First-principles data

With revPBE, we obtain for Li2YBiS4 (C2/m, monoclinic) a bulk modulus B of 42 GPa.

With r2SCAN, we obtain for VFeSb (F-43m, cubic) a bulk modulus B of 176 GPa.

With MACE-MPA-0 (machine-learned potential), we obtain for Co3RuGeSi3 (R3, rhombohedral) a bulk modulus B of 212 GPa.

With RPBE, we obtain for face-centered cubic Au a bulk modulus B of 121 GPa. Experiment gives Au (Fm-3m) a bulk modulus of 172 GPa (298 K, adiabatic, polycrystalline average).